LaY3In4O12 [Pm] by GGA-PBEsol → V/N 13.1 Å³ per atom
Si5GeSn4 [I-4m2], at 2 GPa by r²SCAN → V/N 25.3 Å³ per atom
B2S2Te9 [C2] by rVV10 → V/N 30.2 Å³ per atom
Sc2PdCu2 [I4/mmm, tetragonal] by BEEF-vdW → V/N 16.7 Å³ per atom
CoNi3 [R-3m], +0.8% biaxial strain in the (0001) plane by r2SCAN+rVV10 → V/N 10.6 Å³ per atom
ZnPbP2 [I-42d, tetragonal] by r²SCAN → V/N 23.9 Å³ per atom
ordered SnS0.5Te0.5 [Cm, monoclinic] by HSE06 → V/N 29.3 Å³ per atom
Pt6AuSb [Fm-3m, cubic] by SG4 → V/N 15.8 Å³ per atom